DFT results

Within PBEsol, In3AlSbAs3 [P3m1, #156] is found to have a cell volume per atom of 28 Å³/atom.
Within LDA, AlB3N4 [Amm2, #38] is found to have a cell volume per atom of 10 Å³/atom.
HfZr3N4 [C2/m, #12] (uniaxially strained by -2% along [100]) was studied in PET-MAD-S 1.6 (machine-learned potential), where its cell volume per atom equals 12 Å³/atom.
Within RPBE, AlBAsSb [R3m] (at 1 GPa) is found to have a cell volume per atom of 20 Å³/atom.